Simulation summary

DFT (r2SCAN) gives Al2TiO5 [C2/c] a calculated energy gap of 2.9 eV.
r2SCAN+rVV10 gives LiHf4S7 [R3m] a shear modulus of 31 GPa and a Young modulus of 76 GPa.
DFT (r2SCAN) predicts that the (100) surface of Li2Rh2H3 [Cmmm] has a surface energy per unit area of 1.1 J m⁻².
DFT (r2SCAN) gives Co8Pt [P-31m] a maximum local moment m_max of 2.01 μB, a saturation magnetisation μ_0M_s of 1.75 T, an absolute DOS spin polarization at E_F of 71 % and an energy of the lowest non-ferromagnetic order relative to the ferromagnetic state of 93 meV per magnetic atom.